Crystal & Symmetry & Case & lab value & Theory & Remark & Result \\
\hline
NaLuPd6O8 & Pm-3 & neutral O vacancy, 32-atom cell & - & hybrid DFT (HSE06) & - & theoretical max. energy gap near E$_F$ 0.535 eV; theoretical occupied-unoccupied gap 0.535 eV \\
HgTeO3 & P-1 & - & - & hybrid DFT (HSE06) & - & theoretical max. energy gap near E$_F$ 3.720 eV; theoretical occupied-unoccupied gap 3.720 eV \\
Ge1 O8 Sr1 V2 & P-3 & - & - & MS2 & - & theoretical max. energy gap near E$_F$ 3.510 eV; theoretical occupied-unoccupied gap 3.510 eV \\
1T-PtS$_2$ & P-3m1 & Zr substituting for Pt, 1 of 9 replaced & undoped PtS2 (P-3m1): band gap = 0.95 eV & hybrid DFT (HSE06) & - & theoretical max. energy gap near E$_F$ 1.359 eV; theoretical occupied-unoccupied gap 1.359 eV \\
Zn2TiO4 & P4322 & Ag substituting for Zn (6-fold site), 1 in 8 & undoped Zn2TiO4 (cubic inverse spinel, Fd-3m): optical gap = 3.56 eV (direct Tauc plot, phase assigned within multiphase powder, diffuse reflectance Tauc plot) & DFT (r2SCAN) & doubtful & theoretical max. energy gap near E$_F$ 0.941 eV \\
ordered Ga$_{0.25}$Al$_{0.75}$Sb & Pm & Pb substituting for Ga, 1 of 4 replaced & - & hybrid DFT (HSE06) & - & theoretical max. energy gap near E$_F$ 0.590 eV; theoretical occupied-unoccupied gap 0.000 eV \\
Cu2SiTe3 & Cc & - & - & hybrid DFT (HSE06) & - & theoretical max. energy gap near E$_F$ 1.015 eV; theoretical occupied-unoccupied gap 1.015 eV \\
Al1 B2 N3 & - & O substituting for N in a sheet, 8.33% O doping & - & TASK & - & theoretical max. energy gap near E$_F$ 4.590 eV; theoretical occupied-unoccupied gap 0.534 eV \\